Calculated properties

triclinic BaBi2F12 [P-1], neutral fluorine vacancy (VF) (site 5 of 6), 30-atom supercell; SCAN0; net spin magnetisation per cell: 1 Bohr magnetons; maximum atom-resolved spin moment: 0.229 Bohr magnetons
rhombohedral AlPdSr2 [R3m]; PBEsol; E_f: -0.5 eV/atom
Ag2Al3 [R-3m], (10-11) surface, 7.6 Å film; r2SCAN; N(E) within ~0.2 eV of EF: 0.310 states/eV per atom
MnPd4Pt [C2/m]; r2SCAN (remark: not the ground state); N(E) within ~0.4 eV of EF: 0.947 states/eV per atom; electron spin polarization in an energy window around EF: -2.00 %; Voigt–Reuss–Hill shear modulus: 61.34 GPa; E_VRH: 165.4 GPa; maximum atom-resolved spin moment: 4.307 Bohr magnetons; formation energy referenced to the C2/m phases of MnPt5 and MnPd5: -18.16 meV/atom